We ran r2SCAN on CaAgBi (space group P-62m) and found that its atomic volume is 26.4 Å³/atom.
We ran Boltzmann equation in r2SCAN+rVV10 on KSeS (space group I-42d) (temperature: 300) and found that its Tr(κ_L)/3 at 300 K from DFT (r2SCAN) and the Boltzmann transport equation is 0.42 W m⁻¹ K⁻¹, its lowest principal lattice thermal conductivity at 300 K from the phonon Boltzmann equation with r2SCAN force constants is 0.35 W m⁻¹ K⁻¹, its κ_L,max/κ_L,min at 300 K (r2SCAN, BTE) is 1.26, its mean relative phonon linewidth at 300 K (dispersion-corrected r2SCAN) is 7.1 % and its relative coherence contribution to the lattice thermal conductivity at 300 K (dispersion-corrected r2SCAN) is 53 %.
We ran PBEsol on ThPdGa2 (space group Cmcm) and found that its 300 K nanowire resistivity for a square cross section 8 nm on a side is 40.1 micro-ohm cm.
When Cu3NbPdTe4 (space group P-43m) (temperature: 300, bands: hse06, carriers: electrons, doping: 19) is calculated with strained cells' stresses (r2SCAN), the longitudinal modulus used as AMSET input is 100 GPa.